With HSE, we obtain for a La atom occupying an Al lattice site in AlGa3P4 (space group #215) (chemically ordered alloy) a nearest-neighbour La–P distance, charge state +1 of 2.70 Å, a La displacement from the ideal lattice site, charge state +1 of 0.63 Å, a nearest-neighbour La–P distance, charge state 0 of 2.74 Å and a La displacement from the ideal lattice site, charge state 0 of 0.10 Å.

Calculations on a La atom occupying an In lattice site in Al3InP4 (space group #215) (chemically ordered alloy) with DD-RSH-CAM yield a nearest-neighbour La–P distance, charge state +1 of 2.76 Å, a La displacement from the ideal lattice site, charge state +1 of 0.35 Å, a nearest-neighbour La–P distance, charge state 0 of 2.75 Å and a La displacement from the ideal lattice site, charge state 0 of 0.05 Å.